{"compound": "Ba2C2Te", "space_group": "#12", "method": "MACE-MPA-0 (machine-learned potential)", "remark": "doubtful: it relaxed to a cell whose proportions differ from the given one's by over 8%", "lowest Γ-point phonon frequency excluding acoustic modes (imaginary reported as negative) [1/cm]": 57.68}